DFT results

Formula  Space group  Theory  Computed Eg^SOC [eV]
YPt2GeSi  P4/nmm  r²SCAN  0.00